Simulation summary

crystal; system; functional; remark; result
Si; (N_Si–Hᵢ) defect complex, charge 0, atom: Si with 1 N at 1.83 Å and 3 Si at 2.34 to 2.44 Å, 1.8 Å from the defect; PBEsol ΔSCF on r2SCAN geometries; "such values missed their lab check; one k-point can split like atoms by about 0.3 eV; the frozen core may make Si's shifts 10 to 20% too large"; Si 2p BE shift vs. pristine crystal 0.86 eV
TiSi₂(001) (Strukturbericht C54, clean surface); "surface Ti atom (bonded to 8 Si, and to N of the adsorbate; level with the adsorbate-free surface's top heavy atom) beside intact adsorbed NF3, adsorbed at an areal density of 0.64/nm²"; RPBE ΔSCF on r2SCAN+rVV10 geometries; "its lab check passed, but had no case like this; the thin slab distorts; the surface is metastable, as it has a lower form; its calibration, in a metal, may not carry over; at best metastable, as a reacted form is lower"; binding energy Eb of the titanium 2p3/2 level with respect to the Fermi energy after calibration to one experimental line 453.77 eV